1. Na2MgHgSb2 (P-4m2): r2SCAN average volume per atom 28 A^3/atom
2. Si3P2 (P3m1): r2SCAN, averaged at 300 K mean hole effective mass m_h* 0.47 m_e
3. trigonal Ga₂AsS₂ (#164): r2SCAN+rVV10 theoretical VBM–CBM gap 1.4 eV
4. monoclinic TaPt₃ (#11): r2SCAN enthalpy of formation -0.8 eV atom⁻¹
5. KHgBi (F-43m): r2SCAN calculated density 7.34 g/cm³, E_hull (compound itself excluded from the hull) 111 meV per atom, cohesive energy per atom 1.47 eV atom⁻¹, density of states at the Fermi level 0.13 per eV per atom
6. CsHgScS3 (P21/m): r2SCAN+rVV10 enthalpy of formation -1.3 eV atom⁻¹
7. NaZnAs (Pca21): HSE06 theoretical min. direct gap 1.33 eV
8. Heusler YAu₂In (#225): r2SCAN, from the optical spectrum plasma frequency of the conduction electrons 6.39 eV